## single tungsten adatom on the chlorine-terminated (111) surface of silicon (one chlorine atom per top-layer atom)
HSE06//r2SCAN+rVV10 results
remark: the same calculation in r2SCAN+rVV10 missed its lab check on barriers; assumes that the spin changes freely along the path
activation energy for adatom hopping along the easiest direction: 1.951 eV

## the aqueous oxidation of the Si-H bond of Si(SiH3)3-H (a cluster model of silicon) by H2O2 with HF, 3 further explicit waters, etchant at 1 mol/L, its parts already together, one-step oxidation
ωB97M-V/C-PCM//B3LYP-D4 results
remark: this method missed its lab check; probably too high, as this functional overestimates saddles with a long O-O bond
relative Gibbs free energy of the TS (separated reactants = 0, 25 °C, forms Si-O and H-O, breaks Si-H and O-O, transfers 4 H): 168.7 kJ/mol

## pristine Mo(110), reaction C5H13O2Si* + H2O → C5H14O3Si + H* at a full inhibitor layer of trimethoxy(propyl)silane (bound by Si(nPr)(OMe)3 → SiC5H13O2* + CH2O* + ½ H2; 2.0 per nm²), 1.54 nm² cell, gas at 10 Pa
transition-state theory on r2SCAN+rVV10 results
remark: this method missed its lab check on layers' densities and losses; a higher saddle may lie on the way; a lower path may exist; the loss may only thin the layer; with estimated vibrations
log10 of the net rate per site in s⁻¹ at 150 °C, ignoring competing reactions: -15.5
log10 of the net rate per site in s⁻¹ at 250 °C, ignoring competing reactions: -12.3
log10 of the net rate per site in s⁻¹ at 350 °C, ignoring competing reactions: -10.1
log10 of the net rate per site in s⁻¹ at 450 °C, ignoring competing reactions: -8.4

## a single Cu adatom on bare TiN(100)
RPBE results
remark: the same calculation in r2SCAN+rVV10 missed its lab check on barriers; the program warned about an electronic state
activation energy for adatom hopping along the easiest direction: 0.039 eV